Calculated properties

The As interstitial in monoclinic ordered Sc0.125Al0.875N (space group Cm, #8) (an ordered alloy) was studied in DD-RSH-CAM (remark: the guest may have taken a host atom's site), where its nearest-neighbour distance dNN of As (neighbour: Al), charge -3 equals 2.26 Å.

An As dopant on a N site in monoclinic ordered Ga0.125Al0.875N (space group Cm, #8) (an ordered alloy, on the 2a site with 3 Al + 1 Ga neighbours at a mean 1.91 Å) was studied in r2SCAN, where its nearest-neighbour distance dNN of As (neighbour: Al), charge 0 equals 2.21 Å and its magnitude of the As displacement from its lattice site for defect charge 0 equals 0.04 Å.